Relaxed structures from a DFT study of the reaction H2* → 2 H* on Si-terminated tetragonal WSi2(112) precovered with 9.6 Cl per nm²

They can include metastable forms and reference structures, such as a clean host or a free molecule. Learned potentials proposed many of the starting structures, and made any amorphous part.

A slab (Cl12Si60W24), relaxed in rev-vdW-DF2 with the first 48 atoms held:
96
Lattice="12.8777 0 0 -3.2607 9.6582 0 0 0 25" pbc="T T F"
Si 3.079 3.092 6
Si 9.518 3.092 6
Si -0.154 6.311 6
Si 6.285 6.311 6
Si 3.051 9.531 6
Si 9.49 9.531 6
Si 5.51 2.3 6.67
Si 11.949 2.3 6.67
Si 2.276 5.519 6.67
Si 8.715 5.519 6.67
Si -0.957 8.739 6.67
Si 5.482 8.739 6.67
W 1.479 1.485 7.322
W 7.918 1.485 7.322
W 4.685 4.705 7.322
W 11.124 4.705 7.322
W 1.451 7.924 7.322
W 7.89 7.924 7.322
Si 3.887 0.671 7.973
Si 10.326 0.671 7.973
Si 0.654 3.89 7.973
Si 7.093 3.89 7.973
Si 3.86 7.109 7.973
Si 10.299 7.109 7.973
Si 3.085 3.098 8.643
Si 9.524 3.098 8.643
Si -0.148 6.317 8.643
Si 6.29 6.317 8.643
Si 3.057 9.537 8.643
Si 9.496 9.537 8.643
W 5.493 2.283 9.294
W 11.932 2.283 9.294
W 2.26 5.503 9.294
W 8.699 5.503 9.294
W -0.973 8.722 9.294
W 5.465 8.722 9.294
Si 1.462 1.468 9.946
Si 7.901 1.468 9.946
Si 4.668 4.688 9.946
Si 11.107 4.688 9.946
Si 1.435 7.907 9.946
Si 7.874 7.907 9.946
Si 3.893 0.676 10.616
Si 10.332 0.676 10.616
Si 0.66 3.896 10.616
Si 7.099 3.896 10.616
Si 3.866 7.115 10.616
Si 10.304 7.115 10.616
W 3.071 3.086 11.217
W 9.51 3.09 11.242
W -0.159 6.303 11.244
W 9.49 9.532 11.238
W 6.275 6.321 11.283
W 3.051 9.519 11.259
Si 2.265 5.506 11.897
Si 8.732 5.519 11.881
Si -0.938 8.722 11.89
Si 5.476 2.306 12.006
Si 11.941 2.308 12.008
Si 5.489 8.727 11.967
Si 7.893 1.52 12.644
Si 1.469 1.488 12.71
Si 11.172 4.711 12.738
Si 1.393 7.884 12.746
Si 4.653 4.663 12.775
Si 7.896 7.942 12.813
W 10.336 7.151 13.124
W 3.903 0.691 13.195
W 10.354 0.73 13.21
W 0.716 3.915 13.198
W 7.159 3.897 13.161
W 3.814 7.135 13.157
Si 3.071 3.13 13.809
Si 9.558 3.144 13.818
Si 6.522 6.17 13.8
Si 2.967 9.484 13.831
Si 9.491 9.509 13.806
Si -0.46 6.153 14.318
Si 8.925 5.507 14.515
Si 2.005 5.864 14.457
Si -0.999 8.889 14.51
Si 5.186 9.595 14.615
Si 4.599 1.5 15.448
Cl 0.119 2.804 15.415
Cl 6.378 2.986 15.427
Cl 5.159 6.668 15.354
Si 11.168 1.472 15.46
Cl -1.01 5.686 16.301
Cl 8.468 5.7 16.546
Cl 2.265 5.883 16.529
Cl -1.148 8.936 16.576
Cl 3.38 2.708 16.69
Cl 5.167 9.52 16.685
Cl 11.856 0.068 16.848
Cl 10.06 2.727 16.75
Cl 5.307 0.187 16.901
